Simulation summary

bare TiN(100) slab, dimethylbis(methylcyclopentadienyl)hafnium adsorbed, in-plane cell area 1.78 nm² | transition-state theory on rev-vdW-DF2//r2SCAN+rVV10 (remark: not checked against measurements) | Arrhenius activation energy E_a,des for desorption of the intact molecule, T = 250 °C: 0.88 eV | log10 of the rate constant for non-dissociative desorption in s⁻¹ at 150 °C: 7.5 | log10 of the rate constant for non-dissociative desorption in s⁻¹ at 250 °C: 9.6 | log10 of the rate constant for non-dissociative desorption in s⁻¹ at 350 °C: 10.9 | log10 of the rate constant for non-dissociative desorption in s⁻¹ at 450 °C: 11.9
amorphous HfO2 with 6.7 OH per nm², reaction HfCl4 → HfCl3* + Cl* at a full inhibitor layer of benzotriazole (bound by benzotriazole + OH* → C6H4N3* + H2O; 4.2 per nm²), less one molecule per cell,, 1.19 nm² cell | rev-vdW-DF2//r2SCAN+rVV10 (remark: not checked against measurements; from a constrained structure, not a true saddle; one patch of a glass that a learned potential made; the top may be a constrained point on the way into the layer) | transition-state energy relative to the separated reactants: -0.16 eV | shift of the transition-state energy by the inhibitor, inhibited less uninhibited surface, each at its best site: 1.61 eV
Si0.5Ge0.5(100)-(2×1), with one H on each dimer atom, reaction Ge-H* + SiCl4 → Ge-SiCl3* + HCl, 1.22 nm² cell, gas at 10 Pa | transition-state theory on rev-vdW-DF2//r2SCAN+rVV10 (remark: this method missed its lab check on sticking probabilities; one random arrangement of the alloy; other bonds change too; with estimated vibrations) | log10(net TOF / s⁻¹) at 150 °C, without competing reactions: -16.2 | log10(net TOF / s⁻¹) at 250 °C, without competing reactions: -13.0 | log10(net TOF / s⁻¹) at 350 °C, without competing reactions: -10.8 | log10(net TOF / s⁻¹) at 450 °C, without competing reactions: -9.2
β-Si₃N₄(0001) (surface coverage per nm²: 6.0 Cl, 6.0 NH), reaction Cl* + Hf(NEtMe)4 → NEtMe* + HfCl(NEtMe)3 (Hf(NEtMe)4 = tetrakis(ethylmethylamido)hafnium), in-plane cell area 1.50 nm² | rev-vdW-DF2//r2SCAN+rVV10 (remark: not checked against measurements) | reaction energy from the separated reactants to the adsorbed products: -1.36 eV | ΔE_rxn (separated reactants → separated products): -0.78 eV | byproduct desorption energy, E_des: 0.58 eV
clean Cu(111), reaction HfCp2Me2 → Hf(C5H5)2Me* + Me* (HfCp2Me2 = bis(cyclopentadienyl)dimethylhafnium) at a full inhibitor layer of butanethiol (bound by BuSH → C4H9S* + ½ H2; 6.1 per nm²), in-plane cell area 1.48 nm² | r2SCAN+rVV10 (remark: not checked against measurements; a product has no bond to the surface, and might desorb; a surface atom is drawn up, over an unknown barrier) | reaction energy from the separated reactants to the adsorbed products: 2.17 eV
clean W(110), Si2Cl6 adsorbed on a full inhibitor layer of butanethiol (bound by BuSH → C4H9S* + ½ H2; 6.1 per nm²), less one molecule per cell,, in-plane cell area 1.48 nm² | r2SCAN+rVV10 (remark: the reference layer relaxed to a lower form) | d_min(Cl_molecule–C_inhibitor): 3.32 Å | height of the precursor Si atom above the topmost heavy atom of the undisturbed layer: 1.5 Å | Bader charge of the adsorbate: 0.01 e
amorphous Al2O3 with 7.2 OH per nm², reaction O-[C3H9Si]* + InCp → O-In* + [C3H9Si]C5H5 (InCp = (cyclopentadienyl)indium) at a full inhibitor layer of (dimethylamino)trimethylsilane (bound by SiMe3(NMe2) + H* → SiC3H9* + C2H7N; 2.7 per nm²), less one molecule per cell,, 1.11 nm² cell, gas at 10 Pa | transition-state theory on optB88-vdW//r2SCAN+rVV10 (remark: not checked against measurements; one patch of a glass that a learned potential made; the slab has a lower form; with estimated vibrations) | log10(net TOF / s⁻¹) at 150 °C, without competing reactions: -16.4 | log10(net TOF / s⁻¹) at 250 °C, without competing reactions: -13.2 | log10(net TOF / s⁻¹) at 350 °C, without competing reactions: -11.0
Mo native oxide, modeled as a-MoO₃ with 4.1 OH/nm², reaction Ru(EtCp)2 → C14H17Ru* + H* (by C-H scission; Ru(EtCp)2 = bis(ethylcyclopentadienyl)ruthenium) at a full inhibitor layer of 3-hexyne (bound by hexyne + H* → C6H11*; 2.7 per nm²), cell footprint 1.46 nm², gas pressure set to 10 Pa | transition-state theory on optB88-vdW//r2SCAN+rVV10 (remark: not checked against measurements; a higher saddle may lie on the way; its electronic state is in doubt; no saddle was found; one patch of a glass that a learned potential made; the product can fall back, so it assumes a further step that takes 1 s; the products lie above the transition state; with estimated vibrations) | log10(net TOF / s⁻¹) at 150 °C, without competing reactions: -12.1 | log10(net TOF / s⁻¹) at 250 °C, without competing reactions: -12.4 | log10(net TOF / s⁻¹) at 350 °C, without competing reactions: -12.7